Within hybrid DFT (HSE06), a neutral missing Cu atom (VCu) in BaMgCu [No. 129] (24-atom cell) is found to have a near-Fermi-level density of states (DOS, window half-width ≈ 0.4 eV) of 0.645 states/eV per atom.
Within DFT (r2SCAN), the YZr2Zn(110) surface [No. 99] (4.6 Å film) is found to have a near-Fermi-level density of states (DOS, window half-width ≈ 0.2 eV) of 1.086 states/eV per atom.
Within BLYP, a neutral Pt interstitial in BaIrPtO6 [P312] (27-atom cell, from the pure elements) (remark: doubtful: it includes the strain energy of another functional's geometry) is found to have a defect formation enthalpy ΔHf of 0.99 eV.
A neutral missing Sc atom (VSc) (next to 3 Pd, 4 Pt and 1 Rh) in Sc4RhPt2Pd [No. 166] (32-atom cell, from the pure elements) was studied in DFT (r2SCAN), where its defect formation enthalpy ΔHf equals 2.79 eV.
Within r2SCAN+rVV10, PdNi3GeSi [P3m1] is found to have a near-Fermi-level density of states (DOS, window half-width ≈ 0.4 eV) of 0.480 states/eV per atom.
The (010) surface of Pd2Cu3Ga8 [Cmmm] (12.3 Å film) was studied in hybrid DFT (HSE06), where its calculated energy band gap equals 0.00 eV.
the CaCo2Si2(100) surface [No. 139] (9.6 Å film) was studied in hybrid DFT (HSE06), where its calculated energy band gap equals 0.00 eV.
In4Al2P2Sb3As [Pm] was studied in DFT (r2SCAN), where its strong optical absorption onset E_onset at 10 μm⁻¹ equals 1.971 eV, its reflectivity R(λ = 589 nm) equals 37.83 %, its real part of the complex refractive index at 589 nm equals 4.083, its optical constant k at λ = 589 nm equals 0.655, its real part of the complex refractive index at 193 nm equals 0.998 and its optical constant k at λ = 193 nm equals 2.356.
Within hybrid DFT (HSE06), a neutral missing Au atom (VAu) in Ba2AgAuSb2 [No. 187] (24-atom cell) is found to have a near-Fermi-level density of states (DOS, window half-width ≈ 0.4 eV) of 0.171 states/eV per atom.
the TaCo3(100) surface [No. 139] (5.4 Å film) was studied in DFT (r2SCAN), where its near-Fermi-level density of states (DOS, window half-width ≈ 0.2 eV) equals 0.864 states/eV per atom, its near-EF spin polarization equals -37.71 % and its largest local magnetic moment (spin contribution) equals 1.906 Bohr magnetons.
the InAlSbAs(11-20) surface [No. 156] (13.0 Å film) was studied in DFT-PBEsol, where its surface energy per unit area equals 0.51 J/m2.
NaMg2AlS4 [I-42m] was studied in MACE-MPA-0 (machine-learned potential), where its Voigt–Reuss–Hill shear modulus equals 15.60 GPa, its E_Hill equals 42.18 GPa, its elastic modulus C11 equals 74.90 GPa, its elastic modulus C12 equals 38.84 GPa, its elastic modulus C13 equals 44.08 GPa and its elastic modulus C33 equals 45.30 GPa.
Within hybrid DFT (HSE06), the SrLa2(10-11) surface [No. 164] (15.5 Å film) is found to have a near-Fermi-level density of states (DOS, window half-width ≈ 0.2 eV) of 1.252 states/eV per atom.
The (100) surface of TiRh2Al [I4/mmm] (4.1 Å film) was studied in hybrid DFT (HSE06), where its electron work function equals 4.38 eV.
Within r2SCAN+D3(BJ), a neutral missing C atom (VC) (3-fold site) in CoC4N2H8O4 [No. 12] (38-atom cell) is found to have a total spin magnetic moment of the cell of 6 Bohr magnetons and a largest local magnetic moment (spin contribution) of 2.572 Bohr magnetons.
the U2SbN2(11-20) surface [No. 164] (7.6 Å film) was studied in DFT-PBEsol, where its magnetization M equals 0.58 μB per atom.